Crystal & Space group & Case & Functional & Remark & Isotropic hyperfine parameter a for ²⁷Al [MHz] & ²⁷Al anisotropic hyperfine constant b (A∥ = a + 2b) [MHz] \\
\hline
α-alumina & - & C$_{Al}$-O$_{i}$ associate, charge +2, spin 1/2, about C1 symmetry, nucleus: Al with 6 O at 1.79 to 2.10 Å, 1.93 Å from the atom with the most spin & DD-PBE0 on HSE06 geometries & the isotropic part lacks core polarization & -14.6 & 1.03 \\
wurtzite AlN & P63mc & P on Al's site, charge -3, spin 1/2, about C1 symmetry, nucleus: Al with 4 N at 1.85 to 1.90 Å, 4.67 Å from the atom with the most spin & PBEsol on HSE06 geometries & this charge is never the stable one; the isotropic part lacks core polarization & 13.1 & 1.15 \\